[LAK] monoclinic Pt3Se2Te4 [Cm], tellurium-site bismuth (site 1 of 4), doped with 12.5% bismuth: density of states within about 0.4 eV of the Fermi level = 0.224 states/eV per atom
[DFT-PBE] Nb2GaC MAX phase [P63/mmc]: density of states within about 0.4 eV of the Fermi level = 0.419 states/eV per atom
[DFT-r2SCAN] cubic LuCu5, neutral copper-on-lutetium antisite, simulation box of 24 atoms: density of states within about 0.4 eV of the Fermi level = 0.416 states/eV per atom
[DFT (LDA)] monoclinic SnSi3CGe3 [Pm]: density of states within about 0.4 eV of the Fermi level = 0.158 states/eV per atom, shear modulus (Hill average) = 48.02 GPa, Young's modulus (Hill average) = 121.6 GPa, Poisson's ratio (Hill average) = 0.266, Vickers hardness (empirical estimate) = 7.252 GPa
[DFT-PBE] NaLiSn4As4 [P-1], Ga substituting for Sn (site 1 of 2), 1 in 12: density of states within about 0.4 eV of the Fermi level = 0.268 states/eV per atom
[GFN1-xTB (tight binding)] trigonal NbW2MoS8 [P3m1], tungsten-site indium (site 1 of 2), 1 of 6 replaced (remark: doubtful: it relaxed to a cell whose proportions differ from the given one's by over 8%): density of states within about 0.4 eV of the Fermi level = 0.375 states/eV per atom
[RPBE] TiNb2TaC4 [P2/m]: density of states within about 0.4 eV of the Fermi level = 0.337 states/eV per atom
[DFT-PBE] orthorhombic Hf4C2N [F222]: density of states within about 0.4 eV of the Fermi level = 0.396 states/eV per atom, energy of mixing from Hf4N3 and Hf4C3 in the I4/mmm structure = -25.07 meV/atom